crystal; space group; theory; remark; net moment [μB/atom]
BaTe2O6; No. 63; r2SCAN+U; -; 0.00
AgSn4Se8; No. 166; r2SCAN+rVV10; -; 0.00
Pb5ZrTi4O15 (PZT 20/80); No. 35; r2SCAN+rVV10; -; 0.00
SrIn2P2; No. 194; r2SCAN; -; 0.00
SrZr(BO3)2; No. 148; r2SCAN; -; 0.00
Nd2Co3Al9; No. 63; r2SCAN; 4f moments left out; 0.00
ReRh2Pt2; No. 139; r2SCAN; -; 0.00
normal spinel cobalt gallate; -; r2SCAN+U; -; 0.00
Sc2Pd5Al; Pbam; r2SCAN; -; 0.00
Ca3MgFe2(CO3)6; No. 147; r2SCAN; -; 0.00
Zr3Co8Cu; No. 160; r2SCAN; -; 0.80
Y2In; No. 194; r2SCAN; the magnetic order is undecided; 0.00
Tutton salt K2Cu(SeO4)2·6H2O; -; r2SCAN+U+rVV10; the magnetic order is undecided; 0.03
TiV2; No. 139; r2SCAN; -; 0.00
Ba8Y4CuMo3O24; No. 139; r2SCAN+U+rVV10; -; 0.00
SrFe2OSe2; No. 59; r2SCAN; -; 0.00
Cd2SnSe4; No. 74; r2SCAN+rVV10; -; 0.00
Ti3MoRh; No. 107; r2SCAN; -; 0.00
ThGeSe; No. 139; r2SCAN; -; 0.00
Heusler Rh2MnAl; -; r2SCAN; -; 0.00
Sc4C3; No. 220; r2SCAN+rVV10; -; 0.00
LaMgGa; No. 189; r2SCAN+rVV10; -; 0.00
Mn7(PO4)6; No. 2; r2SCAN+U; the magnetic order is undecided; 0.57
TaNb5; No. 65; r2SCAN; -; 0.00